Computed values

Cl diffusion along the fcc-Rh (001) Σ5 twist grain boundary by DFT-PBEsol (remark: the same calculation in r2SCAN missed its lab check) -> Cl_Rh–V_Rh pair migration barrier along [310] 1.46 eV, Cl_Rh–V_Rh pair migration barrier along [-130] 1.48 eV